DFT (PBEsol) predicts that bcc Mo (at 6 GPa) has a mean density of states in a window of roughly ±0.2 eV centred on E_F of 0.608 states/eV per atom, an average v_F of 8.220 10⁵ m/s and a m.p. of 2973 K. Measurements on Mo (Im-3m) at ambient pressure find a melting point of 2620 °C (polycrystal, arc melted).